DFT results

La2Fe2I (P63/mmc) by r2SCAN+rVV10 -> size of the spin moment per iron atom with spin-orbit interaction included 2.33 Bohr magnetons
Ni2InGa (P63/mmc) by r²SCAN -> imaginary part of the dielectric constant due to interband transitions at 0.5 eV 46, imaginary part of the dielectric constant due to interband transitions at 0.75 eV 13, imaginary part of the dielectric constant due to interband transitions at 1 eV 7.9, imaginary part of the dielectric constant due to interband transitions at 1.25 eV 16, imaginary part of the dielectric constant due to interband transitions at 1.5 eV 12, imaginary part of the dielectric constant due to interband transitions at 2 eV 14
PrDyYb2S6 (P21/m) by r2SCAN+rVV10 -> Fermi-level density of states 0.48 per eV per atom
CoPd2Se6 (C2/m) by r2SCAN+rVV10 -> number of electrons in occupied 3d states per Co atom 7.7, EF-referenced center of mass of the occupied Co 3d partial DOS -1.63 eV, number of electrons in occupied 4d states per Pd atom 8.7, EF-referenced center of mass of the occupied Pd 4d partial DOS -3.96 eV, number of electrons in occupied 4p states per Se atom 4.3, EF-referenced center of mass of the occupied Se 4p partial DOS -3.26 eV
Cr3O8 (C2/m) by r2SCAN+U+rVV10 -> electron effective mass along the b axis 3.0 m0, conduction-band effective mass at 9° from the normal to the (001) plane 8.5 m0, me* at 9° from a 33 m0
Ca2Pd2Bi (Immm) by r²SCAN -> shortest Pd–Pd bond length 2.67 angstrom, shortest Pd–Bi bond length 2.82 angstrom, shortest Ca–Pd bond length 3.04 angstrom
Li2ReH9 (Cm) by r²SCAN -> r2SCAN band gap without spin-orbit coupling 5.03 eV
Ba3Zn2As2P2 (C2/m) by r2SCAN+rVV10 -> Re(ε) at 633 nm 15, imaginary part of the dielectric function at 633 nm 3.5
Y3Al11 (Immm) by r²SCAN -> ωp 4.00 eV, r.m.s. Fermi speed 6.47 ×10⁵ m/s, ρλ 21.6 ×10⁻¹⁶ Ω m², smallest principal plasma frequency 3.74 eV, maximum plasma frequency 4.28 eV, ρλ product along the best axis 18.6 ×10⁻¹⁶ Ω m²
Ba6Zn2In (Immm) by r²SCAN -> number of electrons outside the atoms per formula unit 0.40
CuPtPS2 (Cmc21) by r²SCAN -> mh* along a 0.29 m0, b-axis hole effective mass 0.70 m0, c-axis hole effective mass 0.88 m0
CrPaSiO6 (P-31c) by r2SCAN+U -> maximum spin moment within an atomic sphere 2.51 Bohr magnetons, mean spin-splitting energy over the uppermost 1 eV of the occupied bands 0.018 eV, avg. spin splitting (CBM to CBM + 1 eV) 0.009 eV, energy change from the most favourable altermagnetic order to the most favourable competing order 0.4 meV per magnetic atom